Relaxed structures from a DFT study of Ru on Zn's site in MgZn7Se8 (F-43m)

They can include metastable forms and reference structures, such as a clean host or a free molecule. Learned potentials proposed many of the starting structures, and made any amorphous part.

A periodic cell (Mg4RuSe32Zn27, charge +2), relaxed in HSE06:
64
Lattice="0 11.4043 0 -11.4043 0 0 0 0 11.4043" pbc="T T T"
Zn -2.843 2.838 0.004
Zn -8.566 8.56 0.003
Zn -2.846 8.558 0.002
Se -4.276 1.434 1.434
Se -7.155 4.249 1.436
Se -1.436 4.275 1.431
Se -9.97 7.128 1.433
Se -4.248 7.157 1.446
Se -7.129 9.967 1.431
Se -1.454 9.95 1.449
Se -9.947 1.458 1.453
Zn -5.775 2.806 2.806
Zn -0.009 2.839 2.838
Zn -8.598 5.629 2.805
Zn -2.817 5.756 2.812
Zn -5.649 8.587 2.813
Zn -0.007 8.557 2.841
Zn -8.566 11.395 2.838
Zn -2.847 11.397 2.841
Se -7.16 1.44 4.241
Se -9.964 4.244 4.242
Se -1.45 7.156 4.243
Se -4.248 9.954 4.243
Se -1.439 1.435 4.27
Se -4.334 4.319 4.329
Se -7.084 7.069 4.329
Se -9.969 9.965 4.27
Zn -8.588 2.815 5.629
Zn -2.817 8.587 5.644
Mg -5.698 0.002 5.694
Zn 0.001 0 5.701
Mg -11.402 5.706 5.694
Ru -5.681 5.723 5.678
Zn -2.81 2.806 5.77
Zn -8.598 8.593 5.769
Se -7.047 4.356 7.042
Se -9.962 1.441 7.121
Se -1.44 4.249 7.15
Se -4.332 7.071 7.081
Se -7.154 9.963 7.149
Se -1.436 9.968 7.123
Se -4.246 1.44 7.156
Se -9.964 7.158 7.155
Zn -8.562 0.003 8.556
Zn -11.4 2.841 8.556
Zn -5.635 2.816 8.584
Zn -2.81 5.629 8.594
Zn -8.587 5.768 8.582
Zn -5.774 8.593 8.594
Zn -0.008 8.561 8.561
Zn -2.843 11.395 8.561
Se -1.457 1.457 9.942
Se -9.946 9.947 9.942
Se -7.127 1.442 9.957
Se -4.247 4.244 9.96
Se -9.962 4.276 9.956
Se -1.438 7.129 9.965
Se -7.16 7.157 9.959
Se -4.275 9.965 9.965
Mg -11.401 0.003 11.397
Zn -5.708 0.001 11.399
Zn -8.562 2.841 11.395
Zn -11.403 5.695 11.398
Mg -5.699 5.706 11.399

A periodic cell (Mg4RuSe32Zn27, charge +1, net moment 1 μB), relaxed in HSE06:
64
Lattice="0 11.4043 0 -11.4043 0 0 0 0 11.4043" pbc="T T T"
Zn -8.561 2.842 0.005
Zn -0.008 5.703 0.004
Zn -5.7 11.396 0.004
Se -4.28 1.451 1.433
Se -7.148 4.256 1.437
Se -1.434 4.279 1.43
Se -9.952 7.123 1.433
Se -4.23 7.173 1.426
Se -7.124 9.969 1.429
Se -1.445 9.958 1.442
Se -9.948 1.455 1.463
Zn -8.547 0 2.847
Zn -2.835 0.019 2.83
Zn -11.403 2.856 2.848
Zn -5.736 2.859 2.846
Zn -8.545 5.668 2.846
Zn -2.82 5.759 2.817
Zn -11.384 8.569 2.83
Zn -5.644 8.584 2.817
Se -7.158 1.463 4.246
Se -9.94 4.245 4.246
Se -1.428 7.173 4.227
Se -4.23 9.975 4.227
Se -1.437 1.45 4.276
Se -4.302 4.382 4.3
Se -7.021 7.101 4.3
Se -9.953 9.967 4.275
Zn -2.816 8.587 5.639
Mg -5.692 0.011 5.688
Zn -8.594 2.809 5.692
Zn -2.847 2.857 5.733
Mg -11.393 5.711 5.688
Ru -5.735 5.669 5.734
Zn -8.546 8.556 5.733
Zn -0.007 11.396 5.695
Se -4.299 7.104 7.016
Se -9.993 1.41 7.135
Se -1.439 4.255 7.145
Se -7.148 9.964 7.145
Se -1.432 9.971 7.121
Se -4.25 1.463 7.154
Se -7.163 4.239 7.157
Se -9.94 7.153 7.154
Zn -2.852 0.001 8.544
Zn -2.848 5.669 8.542
Zn -11.402 8.551 8.544
Zn -5.734 8.555 8.541
Zn -5.697 2.811 8.589
Zn -0.008 2.841 8.558
Zn -8.593 5.705 8.588
Zn -8.561 11.395 8.558
Se -1.467 1.455 9.945
Se -4.25 4.247 9.935
Se -7.157 7.152 9.934
Se -9.947 9.937 9.944
Se -7.138 1.411 9.989
Se -9.992 4.265 9.989
Se -1.436 7.124 9.95
Se -4.279 9.967 9.95
Mg -11.394 0.009 11.39
Zn -2.853 2.857 11.398
Mg -5.691 5.712 11.39
Zn -8.546 8.55 11.397
Zn -2.834 8.569 11.382

A periodic cell (Mg4RuSe32Zn27, net moment 4 μB), relaxed in HSE06:
64
Lattice="0 11.4043 0 -11.4043 0 0 0 0 11.4043" pbc="T T T"
Zn -8.551 2.853 0.003
Zn -2.852 8.551 0.003
Se -4.273 1.416 1.415
Se -7.154 4.25 1.448
Se -1.415 4.265 1.412
Se -9.988 7.131 1.415
Se -7.138 9.989 1.412
Se -1.45 9.954 1.447
Se -9.947 1.457 1.453
Se -4.244 7.159 1.455
Zn -5.702 2.834 2.833
Zn -8.57 5.702 2.833
Zn -2.831 5.694 2.831
Zn -5.709 8.572 2.83
Zn -0.006 8.552 2.846
Zn -2.852 11.397 2.846
Zn -8.556 0.002 2.852
Zn -11.402 2.848 2.852
Se -7.158 1.457 4.243
Se -9.947 4.246 4.243
Se -4.233 4.235 4.223
Se -7.168 7.171 4.223
Se -1.456 7.156 4.241
Se -4.248 9.948 4.242
Se -1.421 1.42 4.269
Se -9.984 9.983 4.269
Mg -5.698 0.005 5.694
Zn -8.566 2.838 5.7
Zn -2.835 2.834 5.706
Mg -11.399 5.705 5.694
Ru -5.696 5.708 5.687
Zn -8.57 8.569 5.706
Zn -2.844 8.56 5.695
Zn -0.004 11.4 5.699
Se -9.983 1.42 7.122
Se -1.448 4.249 7.148
Se -7.154 9.956 7.149
Se -1.424 9.979 7.123
Se -4.246 1.454 7.154
Se -7.158 4.246 7.167
Se -9.949 7.158 7.154
Se -4.241 7.162 7.177
Zn -0.003 2.847 8.548
Zn -8.556 11.401 8.548
Zn -5.707 2.833 8.564
Zn -8.571 5.696 8.564
Zn -2.836 5.693 8.565
Zn -0.005 8.548 8.55
Zn -5.71 8.568 8.565
Zn -2.855 11.399 8.55
Se -1.455 1.454 9.942
Se -4.247 4.242 9.946
Se -7.162 7.157 9.946
Se -9.949 9.949 9.942
Se -7.133 1.417 9.981
Se -9.986 4.27 9.981
Se -1.419 7.129 9.981
Se -4.274 9.984 9.981
Mg -11.398 0.006 11.396
Zn -2.853 2.844 11.399
Mg -5.697 5.707 11.398
Zn -0.001 5.696 11.401
Zn -8.559 8.551 11.399
Zn -5.707 11.403 11.401

A periodic cell (Mg4RuSe32Zn27, charge -1, net moment 3 μB), relaxed in HSE06:
64
Lattice="0 11.4043 0 -11.4043 0 0 0 0 11.4043" pbc="T T T"
Zn -8.548 2.856 0.002
Zn -0.003 5.694 0
Zn -2.855 8.548 0.001
Zn -5.71 11.401 0
Se -4.278 1.414 1.412
Se -9.949 1.454 1.448
Se -7.152 4.251 1.45
Se -1.415 4.269 1.413
Se -9.99 7.126 1.412
Se -7.134 9.988 1.413
Se -1.449 9.955 1.446
Se -4.245 7.159 1.457
Zn -0.005 8.549 2.849
Zn -2.855 11.399 2.849
Zn -8.554 0.002 2.854
Zn -11.402 2.85 2.854
Zn -5.676 2.859 2.855
Zn -8.545 5.727 2.855
Zn -2.858 5.671 2.856
Zn -5.733 8.546 2.856
Se -7.158 1.459 4.239
Se -9.945 4.246 4.239
Se -4.246 4.246 4.244
Se -7.157 7.157 4.244
Se -1.458 7.157 4.239
Se -4.247 9.946 4.239
Se -1.415 1.414 4.27
Se -9.99 9.989 4.27
Mg -5.698 0.007 5.692
Zn -8.55 2.853 5.724
Zn -2.855 2.857 5.672
Mg -11.397 5.705 5.692
Ru -5.707 5.696 5.702
Zn -8.546 8.549 5.672
Zn -2.859 8.545 5.722
Zn -0.004 11.4 5.701
Se -9.989 1.415 7.122
Se -1.451 4.249 7.148
Se -7.155 9.953 7.148
Se -1.417 9.987 7.127
Se -4.244 1.46 7.154
Se -7.164 4.239 7.155
Se -9.944 7.16 7.154
Se -4.245 7.158 7.15
Zn -2.858 -0.001 8.549
Zn -5.731 2.854 8.544
Zn -0.002 2.853 8.545
Zn -8.549 5.672 8.544
Zn -2.858 5.724 8.539
Zn -5.679 8.546 8.539
Zn 0 8.546 8.549
Zn -8.551 11.401 8.545
Se -1.454 1.456 9.945
Se -4.245 4.244 9.941
Se -7.16 7.159 9.94
Se -9.948 9.95 9.945
Se -7.129 1.416 9.984
Se -9.987 4.274 9.984
Se -1.417 7.125 9.985
Se -4.278 9.987 9.984
Mg -11.399 0.004 11.395
Zn -2.859 2.849 11.399
Mg -5.698 5.706 11.394
Zn -8.554 8.545 11.399

A periodic cell (Mg4RuSe32Zn27, charge -2, net moment 2 μB), relaxed in HSE06:
64
Lattice="0 11.4043 0 -11.4043 0 0 0 0 11.4043" pbc="T T T"
Zn -0.012 5.688 0.007
Zn -5.715 11.392 0.007
Se -4.277 1.417 1.412
Se -9.946 1.458 1.449
Se -7.15 4.254 1.447
Se -1.422 4.268 1.419
Se -9.986 7.126 1.412
Se -7.136 9.981 1.419
Se -1.445 9.959 1.442
Se -4.239 7.165 1.452
Zn -2.852 0.001 2.847
Zn -11.402 8.552 2.846
Zn -8.55 0.004 2.852
Zn -11.4 2.854 2.853
Zn -5.654 2.884 2.861
Zn -8.52 5.75 2.861
Zn -2.873 5.665 2.868
Zn -5.739 8.531 2.87
Se -7.146 1.466 4.23
Se -9.938 4.257 4.23
Se -1.456 7.164 4.235
Se -4.24 9.948 4.236
Se -1.416 1.418 4.271
Se -4.285 4.289 4.279
Se -7.114 7.118 4.28
Se -9.985 9.987 4.27
Zn -2.865 2.885 5.648
Zn -8.519 8.539 5.647
Mg -5.693 0.006 5.688
Zn -8.556 2.847 5.714
Mg -11.399 5.71 5.688
Zn -2.874 8.529 5.734
Zn -0.012 11.392 5.706
Ru -5.788 5.614 5.778
Se -9.994 1.41 7.12
Se -4.234 1.467 7.142
Se -1.45 4.254 7.145
Se -4.288 7.115 7.106
Se -9.938 7.171 7.141
Se -7.15 9.953 7.144
Se -1.424 9.981 7.128
Se -7.204 4.2 7.199
Zn -2.857 0.003 8.545
Zn -0.001 2.859 8.539
Zn -2.867 5.75 8.514
Zn -11.402 8.549 8.545
Zn -5.654 8.536 8.513
Zn -8.544 11.403 8.538
Zn -5.718 2.85 8.552
Zn -8.556 5.686 8.551
Se -1.454 1.458 9.943
Se -4.234 4.257 9.936
Se -7.147 7.169 9.935
Se -9.945 9.95 9.943
Se -7.127 1.411 9.988
Se -9.993 4.277 9.988
Se -1.417 7.127 9.981
Se -4.278 9.986 9.98
Mg -11.397 0.006 11.394
Zn -8.543 2.861 11.399
Zn -2.856 2.853 11.399
Mg -5.693 5.711 11.396
Zn -8.55 8.547 11.399
Zn -2.85 8.554 11.398

A periodic cell (Mg4RuSe32Zn27, net moment 2 μB), relaxed in HSE06:
64
Lattice="0 11.4043 0 -11.4043 0 0 0 0 11.4043" pbc="T T T"
Zn -8.537 2.867 0.025
Se -4.277 1.434 1.419
Se -1.417 4.27 1.412
Se -9.97 7.127 1.419
Se -1.457 9.947 1.432
Se -7.134 9.987 1.412
Se -9.942 1.462 1.455
Se -7.138 4.266 1.483
Se -4.247 7.156 1.47
Zn -2.839 0.007 2.831
Zn -2.823 5.7 2.841
Zn -11.397 8.564 2.831
Zn -5.704 8.581 2.841
Zn -8.545 0.012 2.851
Zn -11.392 2.859 2.851
Zn -5.675 2.866 2.878
Zn -8.538 5.728 2.879
Se -7.154 1.47 4.249
Se -9.934 4.249 4.249
Se -1.435 7.165 4.228
Se -4.238 9.968 4.228
Se -1.405 1.415 4.262
Se -4.187 4.266 4.299
Se -7.138 7.217 4.3
Se -9.989 9.999 4.262
Ru -5.725 5.679 5.634
Mg -5.696 0.008 5.697
Zn -8.567 2.837 5.725
Zn -2.808 2.811 5.72
Mg -11.396 5.707 5.697
Zn -8.593 8.596 5.72
Zn -2.851 8.553 5.661
Zn -0.012 11.392 5.707
Se -4.318 7.086 7.022
Se -9.992 1.411 7.137
Se -1.443 9.961 7.122
Se -4.242 1.453 7.165
Se -1.434 4.24 7.157
Se -7.149 4.255 7.157
Se -9.951 7.162 7.165
Se -7.164 9.969 7.157
Zn -2.879 5.679 8.509
Zn -5.725 8.525 8.509
Zn -8.561 0.001 8.57
Zn -11.403 2.843 8.57
Zn -5.721 2.833 8.556
Zn -8.57 5.683 8.556
Zn -0.017 8.541 8.554
Zn -2.863 11.386 8.554
Se -1.466 1.446 9.944
Se -4.255 4.243 9.935
Se -7.161 7.149 9.935
Se -9.958 9.937 9.944
Se -7.134 1.423 9.995
Se -9.98 4.269 9.995
Se -1.457 7.113 9.954
Se -4.291 9.947 9.954
Mg -11.397 0.007 11.398
Zn -2.855 2.853 11.393
Mg -5.696 5.708 11.4
Zn -0.008 5.703 11.396
Zn -8.55 8.548 11.393
Zn -2.865 8.538 11.401
Zn -5.701 11.396 11.396

A periodic cell (Mg4RuSe32Zn27, charge +2), relaxed in DD-RSH-CAM:
64
Lattice="0 11.4043 0 -11.4043 0 0 0 0 11.4043" pbc="T T T"
Zn -2.842 2.838 0.004
Zn -8.566 8.562 0.003
Se -4.279 1.436 1.435
Se -9.952 1.452 1.446
Se -7.15 4.253 1.429
Se -1.437 4.278 1.432
Se -9.968 7.125 1.435
Se -4.252 7.152 1.439
Se -7.126 9.966 1.432
Se -1.447 9.957 1.442
Zn -5.775 2.809 2.808
Zn -0.009 2.838 2.837
Zn -8.595 5.628 2.808
Zn -2.819 5.756 2.814
Zn -5.647 8.585 2.814
Zn -0.004 8.56 2.839
Zn -8.566 11.395 2.837
Zn -2.844 11.4 2.839
Se -7.156 1.434 4.247
Se -9.97 4.248 4.247
Se -1.444 7.152 4.247
Se -4.252 9.96 4.248
Se -1.441 1.435 4.274
Se -4.347 4.333 4.342
Se -7.071 7.057 4.341
Se -9.968 9.963 4.274
Zn -8.584 2.82 5.634
Zn -2.819 8.585 5.643
Zn -11.403 0.001 5.702
Mg -5.698 0.001 5.694
Mg -11.403 5.706 5.694
Ru -5.683 5.721 5.679
Zn -2.813 2.809 5.77
Zn -8.595 8.591 5.77
Se -7.037 4.366 7.032
Se -9.961 1.442 7.121
Se -1.434 4.254 7.146
Se -4.346 7.057 7.067
Se -7.15 9.969 7.145
Se -1.437 9.967 7.121
Se -4.252 1.435 7.152
Se -9.969 7.152 7.152
Zn -8.563 0.005 8.557
Zn -11.398 2.84 8.558
Zn -5.64 2.82 8.58
Zn -2.813 5.629 8.591
Zn -8.584 5.763 8.579
Zn -5.775 8.591 8.59
Zn -0.009 8.562 8.561
Zn -2.842 11.395 8.561
Se -1.451 1.451 9.947
Se -9.952 9.953 9.947
Se -7.127 1.442 9.956
Se -4.252 4.248 9.965
Se -9.961 4.277 9.956
Se -1.44 7.126 9.963
Se -7.156 7.152 9.964
Se -4.278 9.964 9.963
Mg -11.4 0.003 11.396
Zn -5.708 0.001 11.397
Zn -8.563 2.841 11.393
Zn -11.402 5.696 11.397
Mg -5.698 5.706 11.398
Zn -2.844 8.56 11.403

A periodic cell (Mg4RuSe32Zn27, charge +1, net moment 1 μB), relaxed in DD-RSH-CAM:
64
Lattice="0 11.4043 0 -11.4043 0 0 0 0 11.4043" pbc="T T T"
Zn -8.56 2.843 0.006
Zn -0.009 5.705 0.006
Zn -5.698 11.394 0.006
Se -4.281 1.453 1.434
Se -7.14 4.263 1.429
Se -1.437 4.279 1.432
Se -9.95 7.122 1.434
Se -4.236 7.167 1.416
Se -7.124 9.966 1.432
Se -1.438 9.965 1.435
Se -9.955 1.448 1.457
Zn -8.546 0.001 2.847
Zn -2.833 0.021 2.828
Zn -11.402 2.857 2.848
Zn -5.735 2.863 2.849
Zn -8.541 5.668 2.848
Zn -2.819 5.764 2.817
Zn -11.382 8.57 2.828
Zn -5.64 8.584 2.817
Se -1.418 7.167 4.232
Se -4.236 9.986 4.233
Se -7.151 1.458 4.252
Se -1.438 1.452 4.277
Se -9.945 4.252 4.253
Se -4.306 4.391 4.304
Se -7.012 7.097 4.304
Se -9.951 9.965 4.277
Zn -2.816 8.588 5.634
Mg -5.692 0.013 5.688
Zn -8.597 2.807 5.692
Zn -2.85 2.861 5.733
Mg -11.391 5.711 5.688
Ru -5.74 5.663 5.74
Zn -8.542 8.553 5.732
Zn -0.008 11.394 5.693
Se -4.302 7.101 7.007
Se -9.996 1.407 7.136
Se -4.257 1.459 7.147
Se -1.432 4.263 7.138
Se -9.945 7.146 7.147
Se -7.14 9.971 7.137
Se -1.434 9.969 7.121
Se -7.169 4.233 7.162
Zn -2.852 0.002 8.543
Zn -2.85 5.67 8.537
Zn -11.401 8.551 8.543
Zn -5.733 8.553 8.537
Zn -5.698 2.809 8.591
Zn -0.009 2.841 8.558
Zn -8.595 5.704 8.59
Zn -8.561 11.394 8.558
Se -4.257 4.254 9.94
Se -7.149 7.145 9.939
Se -1.438 7.123 9.948
Se -4.28 9.966 9.948
Se -7.139 1.408 9.992
Se -1.461 1.448 9.952
Se -9.995 4.264 9.992
Se -9.954 9.942 9.952
Mg -11.394 0.009 11.39
Zn -2.853 2.857 11.397
Mg -5.691 5.712 11.388
Zn -8.545 8.549 11.396
Zn -2.833 8.571 11.38

A periodic cell (Mg4RuSe32Zn27, charge -1, net moment 3 μB), relaxed in DD-RSH-CAM:
64
Lattice="0 11.4043 0 -11.4043 0 0 0 0 11.4043" pbc="T T T"
Zn -8.548 2.855 0.002
Zn -0.003 5.693 0
Zn -2.854 8.55 0.001
Zn -5.71 11.401 0
Se -9.956 1.448 1.443
Se -4.277 1.413 1.411
Se -7.146 4.257 1.441
Se -1.416 4.267 1.413
Se -9.991 7.127 1.411
Se -4.25 7.153 1.45
Se -7.137 9.988 1.413
Se -1.442 9.962 1.439
Zn -0.004 8.55 2.848
Zn -2.854 11.4 2.848
Zn -8.555 0.002 2.853
Zn -11.402 2.849 2.853
Zn -5.679 2.855 2.851
Zn -8.548 5.725 2.851
Zn -2.855 5.673 2.852
Zn -5.73 8.549 2.852
Se -7.154 1.451 4.244
Se -4.234 4.234 4.232
Se -9.953 4.25 4.244
Se -7.17 7.17 4.232
Se -1.451 7.152 4.244
Se -4.252 9.953 4.244
Se -1.414 1.413 4.269
Se -9.991 9.99 4.269
Mg -5.697 0.008 5.691
Zn -8.554 2.85 5.721
Zn -2.851 2.854 5.674
Mg -11.396 5.706 5.691
Ru -5.708 5.695 5.703
Zn -2.856 8.548 5.72
Zn -8.55 8.553 5.675
Zn -0.004 11.4 5.701
Se -9.99 1.414 7.124
Se -4.249 1.452 7.15
Se -1.442 4.255 7.143
Se -9.952 7.155 7.15
Se -7.149 9.962 7.143
Se -1.417 9.987 7.129
Se -7.177 4.226 7.168
Se -4.233 7.17 7.163
Zn -5.728 2.851 8.547
Zn -0.002 2.852 8.546
Zn -8.553 5.675 8.547
Zn -2.854 5.722 8.542
Zn -5.681 8.55 8.542
Zn -8.552 11.401 8.546
Zn -2.857 0 8.55
Zn 0 8.546 8.55
Se -4.25 4.248 9.948
Se -7.155 7.154 9.948
Se -7.131 1.415 9.985
Se -1.448 1.449 9.952
Se -9.989 4.272 9.985
Se -1.416 7.126 9.986
Se -9.955 9.955 9.952
Se -4.277 9.988 9.986
Mg -11.399 0.005 11.394
Zn -2.858 2.849 11.399
Mg -5.697 5.707 11.393
Zn -8.555 8.546 11.399

A periodic cell (Mg4RuSe32Zn27, charge -2, net moment 2 μB), relaxed in DD-RSH-CAM:
64
Lattice="0 11.4043 0 -11.4043 0 0 0 0 11.4043" pbc="T T T"
Zn -0.011 5.69 0.005
Zn -5.713 11.392 0.005
Se -4.277 1.412 1.407
Se -9.949 1.455 1.444
Se -7.144 4.26 1.445
Se -1.424 4.267 1.42
Se -9.992 7.127 1.407
Se -7.136 9.979 1.42
Se -1.444 9.96 1.44
Se -4.248 7.156 1.45
Zn -2.85 0.001 2.845
Zn -5.671 2.864 2.844
Zn -8.54 5.733 2.844
Zn -11.403 8.553 2.845
Zn -8.55 0 2.852
Zn 0.001 2.853 2.853
Zn -2.862 5.675 2.857
Zn -5.729 8.542 2.858
Se -7.15 1.46 4.24
Se -4.248 4.245 4.244
Se -9.943 4.254 4.241
Se -7.158 7.155 4.244
Se -1.455 7.155 4.244
Se -4.248 9.949 4.245
Se -1.413 1.413 4.271
Se -9.991 9.991 4.271
Mg -5.696 0.008 5.692
Zn -8.56 2.843 5.721
Zn -2.848 2.864 5.666
Mg -11.396 5.707 5.692
Ru -5.738 5.665 5.73
Zn -2.863 8.54 5.725
Zn -8.539 8.556 5.666
Zn -0.011 11.392 5.707
Se -9.997 1.407 7.127
Se -4.244 1.461 7.145
Se -1.449 4.26 7.14
Se -9.943 7.16 7.145
Se -7.144 9.954 7.14
Se -1.425 9.979 7.131
Se -7.194 4.21 7.19
Se -4.25 7.153 7.152
Zn -2.858 0 8.546
Zn -0.001 2.861 8.537
Zn -2.85 5.733 8.535
Zn 0 8.547 8.546
Zn -5.671 8.553 8.534
Zn -8.542 11.403 8.537
Zn -5.724 2.844 8.557
Zn -8.561 5.68 8.556
Se -1.45 1.454 9.945
Se -4.244 4.254 9.94
Se -7.15 7.159 9.939
Se -9.95 9.954 9.945
Se -7.132 1.408 9.991
Se -9.996 4.272 9.99
Se -1.413 7.128 9.986
Se -4.276 9.99 9.985
Mg -11.398 0.005 11.394
Zn -8.541 2.862 11.399
Zn -2.857 2.852 11.4
Mg -5.696 5.708 11.392
Zn -8.551 8.546 11.399
Zn -2.85 8.554 11.397

A periodic cell (Mg4RuSe32Zn27, net moment 2 μB), relaxed in DD-RSH-CAM with forces of up to 0.11 eV/Å left:
64
Lattice="0 11.4043 0 -11.4043 0 0 0 0 11.4043" pbc="T T T"
Zn -8.534 2.869 0.026
Se -4.282 1.435 1.424
Se -1.421 4.274 1.416
Se -9.968 7.122 1.424
Se -7.13 9.983 1.416
Se -1.45 9.954 1.428
Se -9.948 1.456 1.45
Se -7.13 4.274 1.479
Se -4.256 7.148 1.461
Zn -2.841 0.008 2.832
Zn -2.827 5.701 2.846
Zn -11.396 8.562 2.832
Zn -5.702 8.577 2.846
Zn -8.542 0.012 2.853
Zn -11.391 2.862 2.854
Zn -5.673 2.87 2.884
Zn -8.533 5.73 2.884
Se -1.428 7.154 4.237
Se -4.249 9.975 4.237
Se -1.405 1.414 4.263
Se -7.145 1.462 4.255
Se -9.941 4.258 4.255
Se -4.179 4.26 4.306
Se -7.144 7.225 4.306
Se -9.99 9.999 4.263
Ru -5.716 5.688 5.619
Mg -5.696 0.01 5.693
Zn -8.564 2.839 5.722
Zn -2.805 2.808 5.725
Mg -11.394 5.708 5.693
Zn -8.596 8.599 5.725
Zn -2.853 8.55 5.656
Zn -0.012 11.392 5.708
Se -4.319 7.085 7.015
Se -9.99 1.414 7.134
Se -1.427 4.255 7.146
Se -7.149 9.977 7.146
Se -1.445 9.958 7.118
Se -4.254 1.443 7.157
Se -7.148 4.256 7.152
Se -9.961 7.15 7.157
Zn -2.884 5.679 8.505
Zn -5.725 8.52 8.505
Zn -5.721 2.838 8.552
Zn -0.002 2.844 8.566
Zn -8.566 5.683 8.552
Zn -0.019 8.537 8.552
Zn -8.56 11.402 8.566
Zn -2.866 11.385 8.552
Se -4.262 4.251 9.945
Se -7.152 7.142 9.945
Se -7.133 1.424 9.99
Se -1.462 1.439 9.952
Se -9.98 4.271 9.99
Se -1.459 7.104 9.953
Se -9.965 9.942 9.952
Se -4.299 9.945 9.953
Mg -11.396 0.008 11.399
Zn -2.858 2.854 11.396
Mg -5.696 5.708 11.401
Zn -0.007 5.703 11.398
Zn -8.55 8.546 11.396
Zn -2.866 8.537 11.401
Zn -5.7 11.397 11.398

A periodic cell (Mg4RuSe32Zn27, net moment 4 μB), relaxed in DD-RSH-CAM with forces of up to 0.18 eV/Å left:
64
Lattice="0 11.4043 0 -11.4043 0 0 0 0 11.4043" pbc="T T T"
Zn -8.542 2.862 0.013
Se -4.276 1.419 1.411
Se -1.414 4.269 1.407
Se -9.988 7.129 1.408
Se -7.132 9.986 1.41
Se -1.449 9.955 1.436
Se -9.947 1.457 1.451
Se -7.14 4.262 1.458
Se -4.253 7.152 1.458
Zn -2.847 0 2.838
Zn -5.696 2.837 2.841
Zn -8.572 5.706 2.835
Zn -2.825 5.699 2.828
Zn -5.706 8.572 2.836
Zn 0 8.556 2.838
Zn -8.549 0.002 2.851
Zn -11.401 2.854 2.851
Se -7.15 1.451 4.248
Se -4.199 4.22 4.232
Se -9.952 4.253 4.249
Se -7.198 7.191 4.234
Se -1.446 7.154 4.244
Se -4.25 9.958 4.243
Se -1.411 1.411 4.266
Se -9.993 9.992 4.266
Mg -5.695 0.004 5.697
Zn -8.579 2.824 5.705
Zn -2.819 2.819 5.712
Mg -11.4 5.709 5.697
Ru -5.717 5.686 5.666
Zn -8.585 8.586 5.712
Zn -2.834 8.57 5.689
Zn -0.004 11.4 5.705
Se -9.991 1.413 7.135
Se -1.442 4.255 7.148
Se -7.148 9.962 7.149
Se -1.419 9.984 7.126
Se -4.25 1.448 7.155
Se -7.185 4.232 7.156
Se -9.955 7.155 7.155
Se -4.217 7.174 7.152
Zn -5.708 8.554 8.548
Zn -5.71 2.837 8.559
Zn -0.003 2.848 8.559
Zn -8.572 5.696 8.566
Zn -2.845 5.695 8.554
Zn -0.013 8.544 8.555
Zn -8.556 11.401 8.559
Zn -2.859 11.39 8.554
Se -1.456 1.445 9.95
Se -4.257 4.254 9.944
Se -7.149 7.148 9.944
Se -9.958 9.948 9.95
Se -7.133 1.425 9.983
Se -9.982 4.269 9.986
Se -1.427 7.121 9.983
Se -4.284 9.973 9.98
Mg -11.397 0.007 11.4
Zn -2.857 2.851 11.396
Mg -5.695 5.708 11.4
Zn -0.002 5.7 11.396
Zn -8.553 8.546 11.396
Zn -2.859 8.545 11.402
Zn -5.703 11.401 11.396

A periodic cell (Mg4RuSe32Zn27, charge +1, atomic moments summing to 0.8 μB), relaxed in r2SCAN:
64
Lattice="0 11.4043 0 -11.4043 0 0 0 0 11.4043" pbc="T T T"
Zn -0.013 5.678 0.019
Zn -2.838 8.561 0.018
Zn -5.721 11.391 0.024
Se -4.293 1.458 1.427
Se -7.16 4.245 1.447
Se -1.465 4.274 1.429
Se -9.944 7.109 1.419
Se -4.246 7.157 1.441
Se -7.125 9.938 1.433
Se -9.952 1.451 1.457
Se -1.449 9.955 1.454
Zn -2.866 0.002 2.825
Zn -0.027 2.84 2.827
Zn -2.852 5.739 2.841
Zn -11.394 8.536 2.814
Zn -5.665 8.545 2.848
Zn -8.561 11.378 2.825
Zn -5.748 2.851 2.864
Zn -8.559 5.656 2.86
Se -7.181 1.444 4.235
Se -9.964 4.225 4.235
Se -1.44 7.177 4.219
Se -4.229 9.957 4.227
Se -1.445 1.43 4.263
Se -4.317 4.347 4.335
Se -7.059 7.08 4.337
Se -9.967 9.953 4.259
Zn -11.393 0 5.688
Mg -5.702 0.002 5.685
Zn -8.618 2.791 5.68
Zn -2.846 2.827 5.74
Mg -0.001 5.703 5.687
Zn -8.575 8.555 5.742
Zn -2.775 8.623 5.66
Ru -5.704 5.697 5.777
Se -4.243 7.146 7.045
Se -9.995 1.398 7.147
Se -7.175 4.231 7.113
Se -1.404 9.998 7.144
Se -4.246 1.44 7.167
Se -1.44 4.233 7.152
Se -9.963 7.157 7.169
Se -7.16 9.956 7.15
Zn -5.705 8.584 8.541
Zn -5.702 2.804 8.566
Zn -0.018 2.828 8.562
Zn -8.597 5.704 8.57
Zn -2.813 5.675 8.552
Zn -11.402 8.562 8.581
Zn -8.555 11.378 8.565
Zn -2.842 11.403 8.579
Se -4.261 4.255 9.905
Se -7.142 7.15 9.901
Se -7.137 1.408 9.99
Se -1.473 1.461 9.963
Se -9.996 4.263 9.986
Se -1.431 7.131 9.981
Se -9.936 9.932 9.961
Se -4.269 9.972 9.983
Mg -11.4 -0.001 11.397
Zn -8.568 2.834 11.399
Zn -2.884 2.865 11.38
Mg -5.707 5.698 11.386
Zn -8.531 8.525 11.381
